Simulation summary

Q: What does r2SCAN+rVV10 give for InSi2P in #31?
A: The wavenumber of the lowest optical phonon at the Γ point is 61 1/cm, the highest optical phonon frequency for q → 0 including the nonanalytic term is 498 1/cm and the polar coupling factor 1/ε(∞) − 1/ε(0) is 0.0106.